Simulation summary

DD-PBE0 on HSE06 geometries predicts that the tin-tin pair (SnHf–SnHf) in monoclinic HfO2 (charge +1, spin 1/2, about C1 symmetry, nucleus: Sn with 7 O at 2.03 to 2.36 Å, part of the defect, 2.17 Å from the atom with the most spin) (remark: the isotropic part lacks core polarization) has an a_iso(¹¹⁹Sn) of 125 MHz and an axial component b of the tin-119 hyperfine tensor (A∥ = A_iso + 2b) of 4.96 MHz.

HSE06 gives substitutional zinc on the tin site (ZnSn) in cassiterite (SnO2) (charge -1, spin 1/2, about Cs symmetry, nucleus: Sn with 6 O at 2.00 to 2.13 Å, 2.13 Å from the atom with the most spin) (remark: the isotropic part lacks core polarization) an a_iso(¹¹⁹Sn) of 144 MHz and an axial component b of the tin-119 hyperfine tensor (A∥ = A_iso + 2b) of 5.55 MHz.

PBEsol on HSE06 geometries gives substitutional tin on the arsenic site (SnAs) in zincblende GaAs [F-43m, cubic] (charge 0, spin 1/2, about C1 symmetry, nucleus: Sn with 4 Ga at 2.54 to 2.65 Å, part of the defect and with the most spin) (remark: probably depends on the cell's size; sensitive to the k-mesh; rough, as it's sensitive to the k-mesh; the isotropic part lacks core polarization) an a_iso(¹¹⁹Sn) of 31.8 MHz and an axial component b of the tin-119 hyperfine tensor (A∥ = A_iso + 2b) of -153 MHz.

DD-PBE0 on HSE06 geometries gives the tin-oxygen pair (Sn_In–O_i) in bixbyite In2O3 (charge 0, spin 1/2, on the In site with 6 O at a mean 2.19 Å, about C1 symmetry, nucleus: Sn with 7 O at 2.04 to 2.22 Å, part of the defect, 2.04 Å from the atom with the most spin) (remark: this charge is never the stable one; the isotropic part lacks core polarization) an a_iso(¹¹⁹Sn) of 302 MHz and an axial component b of the tin-119 hyperfine tensor (A∥ = A_iso + 2b) of 8.55 MHz.